DFT results

r2SCAN+D3(BJ)-ATM gives Cl substituting for S (next to 2 In and 1 Sc) in ScInS3 (Cc) (1 in 18) (remark: doubtful: it includes the strain energy of another functional's geometry) a substitution energy E_sub of 0.49 eV.
DFT-LDA gives Ga at the Sn position in TlSnCl3 (No. 148) (1 of 6 replaced) (remark: doubtful: it includes the strain energy of another functional's geometry) a substitution energy E_sub of 1.06 eV.
DFT (PBEsol) predicts that Al at the Si position in GeSiC3 (No. 166) (1 of 8 replaced) has a substitution energy E_sub of 0.82 eV.
r2SCAN meta-GGA predicts that Al at the Ni position in NiF2 (No. 65) (1 of 8 replaced) has a substitution energy E_sub of -3.55 eV.
BLYP predicts that Cr at the Lu position in M-type LuTaO4 (No. 15) (1 of 4 replaced) (remark: doubtful: it includes the strain energy of another functional's geometry) has a substitution energy E_sub of 5.83 eV.
r2SCAN+SOC gives I substituting for Te (site 1 of 3) in Hg6SeTe5 (P2) (1 in 10) (remark: doubtful: it includes the strain energy of another functional's geometry) a substitution energy E_sub of 0.21 eV.
r2SCAN+rVV10 predicts that Sr at the Ba position in Ba2Sc2O5 (No. 55) (1 of 8 replaced) has a substitution energy E_sub of 0.02 eV.
PET-OMat-S (machine-learned potential) predicts that Ta substituting for Sc (8-fold site) in Sc4Pt3Ag (R-3m) (1 in 16) has a substitution energy E_sub of 1.65 eV.
r2SCAN+D3(BJ)-ATM gives Ti substituting for Nb in Cs2AgNbSe4 (Fddd) (1 in 4) (remark: doubtful: it includes the strain energy of another functional's geometry) a substitution energy E_sub of 0.17 eV.
DFT (PBEsol) gives Si at the Ga position in Cr3GaN (No. 166) (1 of 7 replaced) a substitution energy E_sub of -0.42 eV.
r2SCAN+rVV10 predicts that Pb at the In position (6-fold site) in InSe (No. 59) (1 of 12 replaced) has a substitution energy E_sub of 0.08 eV.
HSE06 hybrid DFT predicts that Mo at the Ta position in C14 TaCo2 (No. 194) (1 of 12 replaced) (remark: doubtful) has a substitution energy E_sub of -0.04 eV.
SevenNet-l3i5 (machine-learned potential) gives Cd at the In position in Ag2InSe2S (No. 9) (1 of 6 replaced) a substitution energy E_sub of 0.97 eV.
HSE06 hybrid DFT gives Ag at the Ni position in HfNi2Si2 (No. 139) (1 of 10 replaced) a substitution energy E_sub of 2.25 eV.
revTPSS predicts that Te substituting for Bi (site 1 of 2) in NaScBi2O6 (R3) (1 in 8) (remark: doubtful: it includes the strain energy of another functional's geometry) has a substitution energy E_sub of -0.62 eV.
PET-MAD-S 1.6 (machine-learned potential) gives Sn at the Si position (9-fold site) in hexagonal ScRuSi (1 of 9 replaced) a substitution energy E_sub of 1.21 eV.
DFT-LDA predicts that Ta at the Hf position (12-fold site) in Hf6VAs2 (No. 157) (1 of 18 replaced) (remark: doubtful: it includes the strain energy of another functional's geometry) has a substitution energy E_sub of 0.21 eV.
r2SCAN+D3(BJ)-ATM predicts that vanadium at the Mo position (next to 6 S) in Mo3ReS6Se2 (No. 44) (1 of 6 replaced) has a substitution energy E_sub of -1.45 eV.
SevenNet-0 (machine-learned potential) predicts that Cd at the Ga position in Mg4RhGa (No. 140) (1 of 4 replaced) has a substitution energy E_sub of 0.40 eV.
MACE-MPA-0 (machine-learned potential) gives Ge at the P position in ordered Ga0.25Al0.75P0.25As0.75 (No. 156) (1 of 4 replaced) a substitution energy E_sub of 1.60 eV.
PET-MAD-S 1.6 (machine-learned potential) predicts that Sb at the S position (site 2 of 7) in Ta3WS7Se (No. 8) (1 of 21 replaced) (remark: doubtful: it includes the strain energy of another functional's geometry) has a substitution energy E_sub of 2.63 eV.
DFT (PBEsol) gives As at the Te position in Cu2CdGeSe2Te2 (No. 42) (1 of 8 replaced) a substitution energy E_sub of 0.52 eV.
DFT (PBEsol) gives Cu at the Zn position (next to 4 Se) in Hg4Zn2Se3Te3 (No. 156) (1 of 6 replaced) a substitution energy E_sub of 1.26 eV.
DFT (PBEsol) gives Ge substituting for Si in CeSi2 (I41/amd) (1 in 20) a substitution energy E_sub of 0.21 eV.